DFT results

Crystal, Symmetry, Functional, Average of the 18 shortest interatomic distances from the Na site [angstrom]
Be4NaAs2P, C2/m, DFT-HSE06, 3.376